{"compound": "ordered Cd₀.₅Zn₀.₅S₀.₂₅Te₀.₂₅Se₀.₅", "space_group": "Amm2, orthorhombic", "method": "PBEsol", "bulk modulus [GPa]": 56}
{"compound": "Ti2WRu", "space_group": "Fm-3m", "method": "PET-OMat-S (machine-learned potential)", "bulk modulus [GPa]": 190}
{"compound": "ZnY3N", "space_group": "Pmmm", "method": "HSE06", "bulk modulus [GPa]": 66}
{"compound": "Na₂ZnSnS₄", "space_group": "I4̄2m, tetragonal", "method": "PBEsol", "bulk modulus [GPa]": 40}